First-principles data

In on Ni's site in amorphous Ni50Zr50, mean over sites
functional: PBEsol on r²SCAN geometries
remark: not checked against measurements; a learned potential made the glass; only 1 site gave a value; sites were chosen for an easy hop of the host's atom
binding energy to a neighboring Ni vacancy (positive = attractive): 0.18 eV
vacancy exchange barrier with a neighboring Ni vacancy: 0.35 eV